Computed values

r²SCAN gives InGa<sub>5</sub>P<sub>4</sub>As<sub>2</sub> (C222) an a-axis length of 5.602 Å, a b-axis length of 16.77 Å and a cell length c of 5.602 Å.
r²SCAN gives MoCrC<sub>2</sub> (P6<sub>3</sub>/mmc) an a-axis length of 2.840 Å and a cell length c of 10.82 Å.
r2SCAN+D3(BJ) predicts that Pd<sub>5</sub>BiSe<sub>2</sub> (I4/mmm) has an a-axis length of 4.173 Å, a cell length c of 17.20 Å, a ρ of 9.965 g/cm3, an average distance from each atom to its closest neighbor of 2.568 Å and an avg. interlayer spacing of 8.602 Å.
PBEsol gives a (001) film of BaCaSn (about 10 Å thick) an a-axis length of 5.252 Å, a b-axis length of 8.748 Å, an average distance from each atom to its closest neighbor of 3.251 Å and a thickness excluding van der Waals radii of 8.236 Å.
r²SCAN predicts that nitrogen replacing oxygen in scheelite-type CaMoO<sub>4</sub> (I4<sub>1</sub>/a) (doped with 12.5% nitrogen) has an a-axis length of 5.256 Å, a cell length c of 11.49 Å, an average distance from the dopant site to its nearest neighbor of 1.840 Å and an atomic volume change ΔΩ/Ω<sub>0</sub> of 1.626 %.
r²SCAN predicts that tin replacing gallium (site 2 of 4) in Sr<sub>3</sub>Ga<sub>8</sub> (C2/m) (1 out of 24) has an a-axis length of 6.340 Å, a b-axis length of 25.85 Å, a cell length c of 4.358 Å, a mean dopant-site bond length (CN = 3) of 2.646 Å and an atomic volume change ΔΩ/Ω<sub>0</sub> of 1.212 %.
r²SCAN gives silver replacing iridium (site 5 of 5) in Nb<sub>5</sub>Ir<sub>7</sub> (Pmm2) (1 out of 14) an a-axis length of 2.832 Å, a b-axis length of 13.72 Å, a cell length c of 4.841 Å, a mean dopant-site bond length (CN = 12) of 2.819 Å and an atomic volume change ΔΩ/Ω<sub>0</sub> of 0.660 %.
PBEsol predicts that monteponite (CdO) has an a-axis length of 4.707 Å, a ρ of 8.179 g/cm3, an average distance from each atom to its closest neighbor of 2.353 Å and an average distance d<sub>avg</sub> from Cd to the 6 nearest atoms of 2.353 Å. Experiment gives it a = 4.7 Å and a density of 8.15 g/cm³ (rock-salt).